With r2SCAN on PBEsol geometries, we obtain for Fe on Ta's site at the 1/2⟨111⟩ edge dislocation in tantalum (space group No. 229) (dislocation with b = 1/2⟨111⟩ lying along ⟨112⟩ in the (110) slip plane, defect–image distance 8.0 Å along the line) (remark: this method missed its lab check) a binding energy to the dislocation (positive if they attract) of 0.72 eV.
With HSE06 on r2SCAN geometries, we obtain for Sc on Si's site at the C core of the Lomer edge dislocation in silicon carbide (space group No. 216) (Burgers vector 1/2⟨110⟩, line along ⟨110⟩, glide plane (001), core structure: 5/7 ring, one defect per 12.3 Å of line) (remark: the same calculation in r2SCAN missed its lab check in Si; the crystal between the cell's cores is strongly sheared) a binding energy to the dislocation (positive if they attract, Fermi level 0.34 eV above the valence band) of 2.52 eV and a binding energy to the dislocation (positive if they attract, Fermi level 2.18 eV above the valence band) of 2.74 eV.
Calculations on interstitial H at the threading screw (c-type) dislocation in aluminum nitride (space group No. 186) (screw dislocation, b = [0001], line parallel to b, lowest-energy core configuration found, 1 defect per 10.0 Å of dislocation length) with r²SCAN (remark: this method missed its lab check in Si) yield a binding energy to the dislocation (positive if they attract, charge +1) of 2.38 eV, a binding energy to the dislocation (positive if they attract, charge 0) of 3.13 eV and a binding energy to the dislocation (positive if they attract, charge -1) of 2.49 eV.
Calculations on interstitial Be at the threading edge (a-type) dislocation in gallium nitride (space group No. 186) (Burgers vector 1/3⟨11-20⟩, line along [0001], glide plane (1-100), core structure: 8 ring, one defect per 10.4 Å of line) with dielectric-dependent r2SCAN hybrid on r2SCAN geometries (remark: the same calculation in r2SCAN missed its lab check in Si; the clean core has a lower form, which was corrected for; the core shifts or is rebuilt, so it depends on the defects' spacing) yield a binding energy to the dislocation (positive if they attract, Fermi level at mid-gap, charge 0 at the core and +2 in the bulk) of 4.65 eV.
Calculations on As on In's site at the P core of the 30° Shockley partial in indium phosphide (space group No. 216) (Burgers vector 1/6⟨112⟩, line along ⟨110⟩, glide plane (111), core structure: glide set, with its core atoms paired along the line, one defect per 16.7 Å of line) with HSE06 on r2SCAN geometries (remark: the same calculation in r2SCAN missed its lab check in Si) yield a binding energy to the dislocation (positive if they attract, Fermi level at mid-gap, charge 0 at the core and +1 in the bulk) of 0.70 eV, a binding energy to the dislocation (positive if they attract, charge +1) of 0.20 eV and a binding energy to the dislocation (positive if they attract, charge 0) of 0.93 eV.
With r²SCAN, we obtain for the As vacancy at the As core of the perfect 60° dislocation in gallium arsenide (space group No. 216) (Burgers vector 1/2⟨110⟩, line along ⟨110⟩, glide plane (111), core structure: glide set, with a 5/7 ring and a single period, one defect per 16.0 Å of line) (remark: this method missed its lab check in Si) a binding energy to the dislocation (positive if they attract, charge 0) of 2.73 eV.
With r²SCAN, we obtain for S on C's site at the Lomer edge dislocation in carbon (space group No. 227) (Burgers vector 1/2⟨110⟩, line along ⟨110⟩, glide plane (001), core structure: 5/7 ring, one defect per 10.1 Å of line) (remark: this method missed its lab check in Si; the crystal between the cell's cores is strongly sheared) a binding energy to the dislocation (positive if they attract, Fermi level at mid-gap, charge 0 at the core and +1 in the bulk) of 5.88 eV, a binding energy to the dislocation (positive if they attract, charge +2) of 3.41 eV, a binding energy to the dislocation (positive if they attract, charge +1) of 5.18 eV, a binding energy to the dislocation (positive if they attract, charge 0) of 6.87 eV and a binding energy to the dislocation (positive if they attract, charge -1) of 8.11 eV.
Calculations on interstitial He at the perfect 60° dislocation in silicon (space group No. 227) (Burgers vector 1/2⟨110⟩, line along ⟨110⟩, glide plane (111), core structure: glide set, with a 5/7 ring and its core atoms paired along the line, one defect per 15.4 Å of line) with HSE06 on r2SCAN geometries (remark: the same calculation in r2SCAN missed its lab check) yield a binding energy to the dislocation (positive if they attract, Fermi level 0.23 eV above the valence band) of 0.76 eV and a binding energy to the dislocation (positive if they attract, Fermi level 0.73 eV above the valence band) of 0.76 eV.
Calculations on Ni on Ga's site at the P core of the Lomer edge dislocation in gallium phosphide (space group No. 216) (Burgers vector 1/2⟨110⟩, line along ⟨110⟩, glide plane (001), core structure: 5/7 ring, one defect per 15.4 Å of line) with dielectric-dependent r2SCAN hybrid on r2SCAN geometries (remark: the same calculation in r2SCAN missed its lab check in Si; may be much too strong, as the cell's other dislocations add to the shear; includes the potential of a charged line, which depends on the cell; the crystal between the cell's cores is strongly sheared) yield a binding energy to the dislocation (positive if they attract, charge -1) of 0.87 eV.
With r²SCAN, we obtain for interstitial Cu at the Al core of the 30° Shockley partial in aluminum arsenide (space group No. 216) (Burgers vector 1/6⟨112⟩, line along ⟨110⟩, glide plane (111), core structure: glide set, with its core atoms paired along the line, one defect per 16.1 Å of line) (remark: this method missed its lab check in Si; includes the potential of a charged line, which depends on the cell) a binding energy to the dislocation (positive if they attract, charge +1) of 0.50 eV.
With HSE06 on r2SCAN geometries, we obtain for Au on B's site at the As core of the 30° Shockley partial in boron arsenide (space group No. 216) (Burgers vector 1/6⟨112⟩, line along ⟨110⟩, glide plane (111), core structure: glide set, with its core atoms paired along the line, one defect per 13.5 Å of line) (remark: the same calculation in r2SCAN missed its lab check in Si) a binding energy to the dislocation (positive if they attract, Fermi level at mid-gap, charge 0 at the core and -1 in the bulk) of 2.02 eV, a binding energy to the dislocation (positive if they attract, charge 0) of 2.24 eV and a binding energy to the dislocation (positive if they attract, charge -2) of 2.40 eV.
Calculations on B on Ga's site at the Sb core of the 30° Shockley partial in gallium antimonide (space group No. 216) (Burgers vector 1/6⟨112⟩, line along ⟨110⟩, glide plane (111), core structure: glide set, with its core atoms paired along the line, one defect per 17.3 Å of line) with dielectric-dependent r2SCAN hybrid on r2SCAN geometries (remark: the same calculation in r2SCAN missed its lab check in Si; an electronic state is unsure) yield a binding energy to the dislocation (positive if they attract, charge 0) of 0.26 eV.
Calculations on O on Sb's site at the Al core of the 90° Shockley partial in AlSb (space group F-43m) (Burgers vector 1/6⟨112⟩, line along ⟨110⟩, glide plane (111), core structure: glide set, with the double-period reconstruction, one defect per 17.5 Å of line) with r²SCAN (remark: this method missed its lab check in Si; the core shifts or is rebuilt, so it depends on the defects' spacing; includes the potential of a charged line, which depends on the cell) yield a binding energy to the dislocation (positive if they attract, Fermi level at mid-gap, charge +1 at the core and -1 in the bulk) of 0.90 eV, a binding energy to the dislocation (positive if they attract, charge +1) of 1.36 eV and a binding energy to the dislocation (positive if they attract, charge -1) of 0.96 eV.
With r²SCAN, we obtain for interstitial B at the 90° Shockley partial in germanium (space group No. 227) (Burgers vector 1/6⟨112⟩, line along ⟨110⟩, glide plane (111), core structure: glide set, with the double-period reconstruction, one defect per 16.1 Å of line) (remark: this method missed its lab check in Si; the core shifts or is rebuilt, so it depends on the defects' spacing) a binding energy to the dislocation (positive if they attract, Fermi level at mid-gap, charge -1 at the core and +1 in the bulk) of 2.44 eV, a binding energy to the dislocation (positive if they attract, charge 0) of 2.46 eV and a binding energy to the dislocation (positive if they attract, charge -1) of 2.73 eV.
Calculations on N on O's site at the threading mixed (a+c) dislocation in zinc oxide (space group No. 186) (b = 1/3⟨11-23⟩, line direction [0001], slip plane (1-100), lowest-energy core found, one defect every 10.4 Å along the line) with dielectric-dependent r2SCAN hybrid on r2SCAN geometries (remark: the same calculation in r2SCAN missed its lab check in Si; the core shifts or is rebuilt, so it depends on the defects' spacing; may not be converged with the cell's size) yield a binding energy to the dislocation (positive if they attract, Fermi level at mid-gap, charge +2 at the core and 0 in the bulk) of 0.82 eV.